Q: What does ωB97X-D3(BJ) give for gaseous TiCl3(hfac) (name: trichloro(hexafluoroacetylacetonato)titanium)?
A: The Ti partial atomic charge (Hirshfeld) is 0.46 e, the least positive chlorine partial atomic charge (Hirshfeld) is -0.14 e, the max. Hirshfeld charge on one Cl atom is -0.12 e and the Hirshfeld group charge of the hexafluoroacetylacetonato ligand is -0.07 e.